Formula, Symmetry, Theory, Result
monoclinic AgGaP₂S₆, C2, r2SCAN+rVV10 and r2SCAN, elastic constant C44 6.8 GPa; elastic constant C55 7.6 GPa; elastic constant C66 36.0 GPa; elastic constant C15 1.0 GPa; elastic constant C25 -1.5 GPa; elastic constant C35 -0.4 GPa
monoclinic Ba₂GeS₅, Cm, r2SCAN+rVV10 and r2SCAN, elastic constant C11 56.0 GPa; elastic constant C12 25.2 GPa; elastic constant C13 25.5 GPa; elastic constant C22 79.5 GPa; elastic constant C23 13.7 GPa; elastic constant C33 64.4 GPa